[r2SCAN] CdTe (F-43m) with Sb on 3.12% of the Te sites (4.5×10²⁰ cm⁻³), periodic array of neutral dopants, at the undoped r2SCAN+rVV10 lattice, no spin-orbit coupling (remark: not checked against measurements): average energy of the Sb p states in the valence band relative to the VB edge = -0.31 eV, bottom of the Sb p level in the valence band (above the valence band edge) = -0.44 eV, top of the Sb p level in the valence band above the valence band edge = -0.15 eV, filling of the valence-band Sb p level = 98 %, share on Sb of the Sb p level in the valence band = 28 %